DFT results

HSE06 gives the (010) SnSi<sub>3</sub> surface [Imm2] (H-capped slab of thickness 13.2 Å) an ionization energy of 4.61 eV.
HSEsol gives the (110) MnFe<sub>2</sub>CoNi<sub>2</sub> surface [P4mm] (slab thickness = 3.5 Å) a mean density of states in a window of roughly ±0.2 eV centred on E<sub>F</sub> of 0.297 states/eV per atom, a spin polarization P close to the Fermi level of -9.20 % and a largest single-site spin moment (m<sub>max</sub>) of 4.164 μB.